Calculated properties

Task: estimate the PBE0-D3(BJ)//ωB97X-D3(BJ) result for the gas-phase dissociative ionization e⁻ + tBuNH2 → CH3C(CH2)(CH3)NH2⁺ (rearranged) + H + 2 e⁻ (parent molecule: tert-butylamine).
Answer: thermochemical threshold energy at 0 K 9.01 eV

Task: estimate the DFT (LDA) result for wurtzite AlN with Zn on 4.17% of the cation sites and Hf on 4.17% of the cation sites (stress-free, one quasi-random Al44Zn2Hf2N48 cell).
Answer: longitudinal sound speed along c at open circuit 9.80 km/s

Q: What does DFT-HSE06 give for one F atom replacing one O atom in amorphous In-Ga oxide (In:Ga atomic ratio 1:5) (on a threefold-coordinated O site with Ga (1.87, 1.94 Å) and In (2.16 Å) neighbors in the pristine host) (remark: a learned potential made the glass; not checked against measurements; one site in one model)?
A: The transition level below conduction band (+1/-1) is 0.14 eV.

Q: What does DFT-r2SCAN give for HfO2 (polar orthorhombic Pca2₁) doped with Y on 6.25% of the cation sublattice and charge-balanced by vacancies on 1.56% of O sites (σ = 0, Hf30Y2O63 SQS (one configuration), homogeneous P reversal through P4_2/nmc) (remark: not checked against measurements; the tetragonal structure is distorted)?
A: The switching barrier is 66.1 meV per formula unit and the energy of the reversed state relative to the start, with the dopants left in place is 17.5 meV per formula unit.

Task: estimate the PBEsol + dilute-defect thermodynamics result for a vacant aluminum site (VAl) in gold dialuminide (AuAl2) (Fm-3m) (remark: the same calculation in r2SCAN missed its lab check on diffusion in compounds).
Answer: effective (Arrhenius) formation energy at 300 °C (stoichiometric crystal) 1.62 eV, effective (Arrhenius) formation energy at 300 °C (0.2 at.% excess Al) 2.05 eV and effective (Arrhenius) formation energy at 300 °C (0.2 at.% excess Au) 1.16 eV

Task: estimate the ωB97X-D3(BJ) result for the gas-phase addition WOF4 + SiH4 → W(SiH3)(OH)F4.
Answer: H-Si distance (broken bond, in the product) 3.78 Å, H-Si Mayer bond order (broken bond, in the product) 0.00, W-Si distance (new bond in the product) 2.56 Å, W-Si Mayer bond order (new bond in the product) 0.97, H-O distance (new bond in the product) 0.97 Å and H-O Mayer bond order (new bond in the product) 0.93

Q: What does PBEsol on HSE06 geometries give for the carbon–vacancy complex (CN–VN) in w-aluminium nitride (charge +1, spin 1/2, about Cs symmetry, nucleus: Al with 3 N at 1.83 to 1.85 Å, with the most spin, mean of 2 alike)?
A: The quadrupole coupling eQVzz/h of ²⁷Al is 21.9 MHz and the net spin on the atom (in its Voronoi cell) is 0.182 electrons.

Q: What does DFT-r2SCAN give for SnO2 (P42/mnm) with W on 6.25% of the Sn sites (1.7×10²¹ cm⁻³) (periodic array of neutral dopants, at the undoped r2SCAN lattice, no spin-orbit coupling) (remark: not checked against measurements; dopant states pin the Fermi level, so the carrier count is an estimate)?
A: The mean energy of the lowest majority-spin W d level in the conduction band (above the valence band edge) is 3.04 eV, the bottom of the lowest majority-spin W d level in the conduction band (above the valence band edge) is 2.96 eV, the top of the lowest majority-spin W d level in the conduction band (above the valence band edge) is 3.14 eV, the filling of the lowest majority-spin W d level in the conduction band is 49 % and the share on W of the lowest majority-spin W d level in the conduction band is 65 %.